First-principles data

Pb<sub>5</sub>Sn<sub>2</sub>Se<sub>7</sub> in Immm (Immm ordering, 48% unlike pairs) was studied in HSE06 (remark: doubtful: it includes the strain energy of another functional's geometry), where its E<sub>rel</sub> (reference: Immm ordering, 43% unlike pairs) equals -0.054 meV atom⁻¹.